DFT results

With B2GP-PLYP-D3(BJ)//ωB97X-D3(BJ), we obtain for the gas-phase ion-pair formation e⁻ + i-C3F7OCH3 → (CF3)2CFOCH2⁺ + H⁻ + e⁻ (parent molecule: heptafluoroisopropyl methyl ether) (remark: not checked against measurements) a thermochemical threshold at 0 K of 11.60 eV.
With PBE0-D3(BJ)//ωB97X-D3(BJ), we obtain for the gas-phase dissociative electron attachment e⁻ + Se(iPr)Cl → SeCl⁻ + iPr (remark: not checked against measurements) a thermochemical threshold at 0 K of 0.13 eV.
Calculations on the gas-phase dissociative electron attachment e⁻ + As(OEt)3 → As(OEt)2 + OEt⁻ with B2GP-PLYP-D3(BJ)//ωB97X-D3(BJ) (remark: not checked against measurements) yield a thermochemical threshold at 0 K of 1.72 eV.
Calculations on the gas-phase dissociative electron attachment e⁻ + BCl(OH)2 → B(OH)2⁻ + Cl with r2SCAN-D4//ωB97X-D3(BJ) (remark: not checked against measurements) yield a thermochemical threshold at 0 K of 4.83 eV.